Calculated properties

A Cd-on-Ag substitution (Cd$_\text{Ag}$) (site 2 of 2) in Ag$_{2}$AuGeSe$_{4}$ (I$\bar{4}$) (substitution level 1/8) was studied in HSE06, where its substitution energy E$_{sub}$ equals -1.47 eV.
Within BEEF-vdW, a Rh-on-Ir substitution (Rh$_\text{Ir}$) in Ir$_{3}$Zr$_{5}$ (P6$_{3}$/mcm) (substitution level 1/12) (remark: doubtful: it includes the strain energy of another functional's geometry) is found to have a substitution energy E$_{sub}$ of 0.36 eV.